We ran r2SCAN with spin-orbit coupling on CsNaLu2Te4 in P63/mmc and found that its E_inv (r2SCAN, negative for inverted bands) is 2.03 eV.